| Formula | Functional | Remark | Segregation energy referenced to the solute's lowest-energy site in bulk Al (negative values favor segregation) [eV] |
|---|---|---|---|
| F diffusion along the Σ3 (112)[1-10] symmetric tilt grain boundary in fcc Al | GGA-PBEsol | the same calculation in r2SCAN missed its lab check | -0.49 |